crystal  space group  case  theory  remark  total spin moment per cell [Bohr magnetons]  maximum site-projected spin moment [Bohr magnetons]
TiPtSi  F-43m  Cu substituting for Pt, 1 in 8  PBE  doubtful: the moment doesn't fit the electron count, so bands are partly filled on this k-mesh  0.631  0.070
body-centered tetragonal zinc oxide  -  substitutional P on the O site (PO), 1 of 16 replaced  RPBE  -  1  0.467